Sb2SeTe2 [R3m], two-dimensional structure, 3-layer by PBE+D3(BJ) (remark: doubtful) -> ionization energy 5.27 eV
MoWO6 [Amm2] by HSE06@PBE -> calculated band gap 1.81 eV